HSE06 run on MgZnO2 (R-3m), (10-17) surface, ending in half a plane of Zn over O, from the bulk band edges finished: IP = 6.00 eV
r2SCAN with HSE06 band edges run on monoclinic Ag2SeO3 (No. 14) finished: n-type Fermi-level limit below the conduction band edge = 1.36 eV
r²SCAN run on SrAl2S4 (Fddd), self-trapped hole finished: self-trapping energy = 0.33 eV, level position above the VBM = 1.37 eV, lattice distortion energy = 1.04 eV
r2SCAN with HSE06 band edges run on chalcopyrite CuBSe2 (I-42d), Br on Se's site, in the growth that favours it most finished: defect formation energy of the +1 charge state for E_F at the valence band edge = 1.28 eV, defect formation energy of the 0 charge state for E_F at the valence band edge = 2.48 eV, defect formation energy of the -1 charge state for E_F at the valence band edge = 4.29 eV
r2SCAN+U run on triclinic Ca5FeSi6O18 (No. 2) finished: heat of formation = -3.22 eV atom⁻¹
HSE06 run on o-HfO2 (No. 29), pair made of a strontium atom occupying a hafnium lattice site and a tantalum atom occupying a hafnium lattice site (Sr_Hf–Ta_Hf) (remark: Sr_Hf–Ta_Hf(-7) may not be converged; some electrons of Sr_Hf–Ta_Hf(-7) may be the host's own; shallow levels aren't counted) finished: most negative thermodynamically stable charge state = -7 e
r2SCAN+U run on orthorhombic Ag2ZnFeF7 (No. 74), (101)-oriented surface, terminated by 2 F, with 2 F and AgZn2Fe beneath, from the bulk band edges finished: IP = 6.63 eV
HSE06 run on zinc-blende GaP, pair made of a zinc atom occupying a gallium lattice site and a gallium vacancy (Zn_Ga–V_Ga) (remark: the host may rearrange around Zn_Ga–v_Ga(-2); Zn_Ga–v_Ga can rearrange into a lower defect; v_Ga can rearrange into a lower defect) finished: complex binding energy (E_F = E_v + E_g/2, positive if bound) = -0.41 eV